Calculated properties

We ran rev-vdW-DF2 on r²SCAN+rVV10 geometries on one N2 molecule in amorphous phase of Y2Si2O7 (at one cell's bottleneck, in a ring of 4 Y, 2 Si and 6 O atoms, centred 1.15 Å from the nearest atom of the undisturbed glass, closest contact N to O 2.32 Å) (remark: not checked against measurements; a learned potential made the glass; bonds of the glass change; a lower path may be missing) and found that its gas permeation barrier, taken as the maximum insertion energy along the easiest path through the glass with respect to the free gas is 3.24 eV and its diffusion activation energy E_D (maximum along the most favourable pathway through the glass, measured from the most stable site) is 2.63 eV.